[detailed balance with unit sticking on optB88-vdW//rev-vdW-DF2] BH₂F/Rh(100) (remark: the same calculation in rev-vdW-DF2 missed its lab check on binding energies; some starts fell apart, so it may be short-lived): log10 of the desorption rate constant in s⁻¹ at 200 °C = 12.4, log10 of the desorption rate constant in s⁻¹ at 300 °C = 12.5, log10 of the desorption rate constant in s⁻¹ at 400 °C = 12.5
[detailed balance with unit sticking on r2SCAN+rVV10//rev-vdW-DF2] Al(CH3CH(CH2)CH3)2(acac) adsorbed on Al/Cu-terminated θ-CuAl2(101), acac: acetylacetonate (remark: the same calculation in rev-vdW-DF2 missed its lab check on binding energies): log10 of the desorption rate constant in s⁻¹ at 200 °C = 6.8, log10 of the desorption rate constant in s⁻¹ at 300 °C = 9.2, log10 of the desorption rate constant in s⁻¹ at 400 °C = 10.9
[detailed balance with unit sticking on r2SCAN+rVV10//rev-vdW-DF2] Ir(cod)Cp adsorbed on Ir(211), cod: 1,5-cyclooctadiene (remark: the same calculation in rev-vdW-DF2 missed its lab check on binding energies; an adsorbate's ring lies on the surface, and has nearly left its metal): log10 of the desorption rate constant in s⁻¹ at 200 °C = -29.4, log10 of the desorption rate constant in s⁻¹ at 300 °C = -20.9, log10 of the desorption rate constant in s⁻¹ at 400 °C = -15.0
[detailed balance with unit sticking on optB88-vdW//rev-vdW-DF2] Co/Si-terminated CoSi₂(110) with adsorbed HF (remark: the same calculation in rev-vdW-DF2 missed its lab check on binding energies): log10 of the desorption rate constant in s⁻¹ at 200 °C = 11.6, log10 of the desorption rate constant in s⁻¹ at 300 °C = 11.9, log10 of the desorption rate constant in s⁻¹ at 400 °C = 12.1